{"compound": "NbNi", "space_group": "P4/mmm", "method": "GGA-PBEsol", "remark": "without LO-TO splitting", "highest phonon wavenumber at q = 0 (without LO–TO splitting) [cm-1]": 242}
{"compound": "CaRuO4", "space_group": "I41/a", "system": "+0.5% equibiaxial strain in (001)", "method": "GGA-PBEsol", "lowest optical phonon frequency at Γ (imaginary shown as negative) [cm-1]": 49.93}
{"compound": "MgCN2", "space_group": "R-3m", "system": "+1% biaxial strain in the (0001) plane", "method": "MACE-MPA-0 (machine-learned potential)", "volume [A^3/atom]": 12}
{"compound": "VGaCo2", "space_group": "P4/mmm", "method": "GGA-PBEsol", "computed bandgap [eV]": 0.0}
{"compound": "B19 NbPt", "system": "sheared by +1.8% between the [010] and [001] axes", "method": "r²SCAN", "mean nearest-neighbor separation [Å]": 2.787, "smallest first-neighbour distance of platinum [Å]": 2.787, "d_max from Pt to its first coordination shell [Å]": 2.932}
{"compound": "LaRu2Si2N", "space_group": "I4/mmm", "method": "HSE", "DOS within ~0.2 eV of E_F [states/eV per atom]": 0.130, "shear modulus (VRH average) [GPa]": 71.96, "isotropic Young's modulus in the Voigt–Reuss–Hill (VRH) scheme [GPa]": 191.6, "second-order elastic constant C11 [GPa]": 275.5, "second-order elastic constant C12 [GPa]": 130.5, "second-order elastic constant C13 [GPa]": 153.0}
{"compound": "Ba2CaCl6", "space_group": "P-62m", "method": "r²SCAN", "ρ_calc [g/cm³]": 3.636, "mean nearest-neighbor separation [Å]": 3.064, "a-axis length [Å]": 8.022, "c lattice constant [Å]": 4.323, "mean distance between the calcium site and the 9 closest atoms [Å]": 3.020}
{"compound": "WPt5", "space_group": "P-62m", "system": "+2% [1-100] uniaxial strain", "method": "r²SCAN", "lowest optical phonon frequency at Γ (imaginary shown as negative) [cm-1]": 69.21}
{"compound": "Y3AlN", "space_group": "Pm-3m", "system": "+1.6% equibiaxial strain in (111)", "method": "r²SCAN", "a-axis length [Å]": 4.808, "ρ_calc [g/cm³]": 4.599, "mean nearest-neighbor separation [Å]": 2.598, "smallest first-neighbour distance of nitrogen [Å]": 2.404, "d_max from N to its first coordination shell [Å]": 2.404, "ε_⊥ (normal to the (111) plane) [%]": -0.770}
{"compound": "ScAlN2", "space_group": "R-3m", "system": "+1% biaxial strain in the (0001) plane", "method": "mBJ", "computed bandgap [eV]": 1.4}
{"compound": "LuTaO4", "space_group": "Cmc21", "method": "HSEsol", "computed bandgap [eV]": 5.2}
{"compound": "Mg5Hg2S6Se", "space_group": "Imm2", "method": "PET-OMat-S (machine-learned potential)", "formation enthalpy [eV atom⁻¹]": -1.0}